Calculated properties

HgCdS2 in #160 by ωB97X => calculated direct band gap 5.432 eV
GaInF6 in #148 by GW (G₀W₀@r²SCAN) => calculated direct band gap 8.576 eV
HfPb2S4 in #55 by HSE06 hybrid DFT => calculated direct band gap 2.093 eV
LiCd2GaS4 in I-4 by HSE06 hybrid DFT => calculated direct band gap 3.032 eV, hole conductivity effective mass (directional harmonic mean) 0.530 m_e